{"compound": "Y2MoO12Se3", "space_group": "P-1", "system": "Y vacancy (VY), site 2i at 0.27 0.36 0.49", "method": "r2SCAN with HSE06 band edges", "remark": "further charges may be stable", "unpaired electrons (charge +1)": 0.00, "unpaired electrons (charge -1)": 0.00, "unpaired electrons (charge -2)": 1, "unpaired electrons (charge -3)": 0.00}
{"compound": "CdMg2Se3", "space_group": "Cc", "system": "Se on the Cd site (SeCd)", "method": "r2SCAN+rVV10 with HSE06 band edges", "unpaired electrons (charge +2)": 0.00, "unpaired electrons (charge +1)": 1, "unpaired electrons (charge 0)": 0.00, "unpaired electrons (charge -1)": 1, "unpaired electrons (charge -2)": 0.00}